{"formula": "amorphous In-Ga-Zn-O (In:Ga:Zn = 3:1:1)", "case": "In atom (bonded to 6 O; 3.68 Å from the defect) at interstitial H (charge -1; as a hydroxyl; nearest metals In at 2.4 Å, In at 2.5 Å, In at 2.9 Å, Ga at 2.9 Å and Ga at 3.3 Å)", "xc": "DFT (r2SCAN)", "remark": "not checked against measurements; a learned potential made the glass; metals trap two of the electrons, and in HSE06 such forms are almost never as stable as charge +1; without the cell's charged background, about 0.2 eV higher per unit of positive charge; with the core hole its sign may differ", "initial-state indium 1s core-electron binding energy minus its mean value in the film without defects [eV]": -0.59, "initial-state ΔBE(In 1s) vs. the same atom without the defect [eV]": -0.05}
{"formula": "gas-phase reaction ZrCl → Zr + Cl", "xc": "a collision-limit estimate on ωB97M-V//PBE0-D3(BJ)", "remark": "not checked against measurements; spin-orbit coupling is treated only roughly; a ground state's spin is unsure", "maximum possible log10 k∞ at 200 °C, k∞ in s⁻¹": -35.5, "maximum possible log10 k∞ at 300 °C, k∞ in s⁻¹": -26.7, "maximum possible log10 k∞ at 400 °C, k∞ in s⁻¹": -20.6}
{"formula": "interstitial F in a stack of amorphous HfO2 and amorphous SiO2 between TiN(001) electrodes with 1.7 more O per nm²", "case": "1.8 Å from the electrode's outer plane at interface 1 (with the amorphous HfO2), 8.6×10¹³ per cm²", "xc": "hybrid DFT (HSE06)", "remark": "one site in one model; includes a wider rearrangement of the stack; not checked against measurements", "formation energy at the Fermi energy of the electrode, using the F2 molecule as the chemical potential reference [eV]": -3.24}
{"formula": "gaseous MoMeF", "case": "name: fluoro(methyl)molybdenum", "xc": "CCSD(T)//ωB97X-D3(BJ)", "remark": "not checked against measurements; a ground state's spin is unsure", "EA_adiab [eV]": 1.07, "anion vertical detachment energy [eV]": 1.96}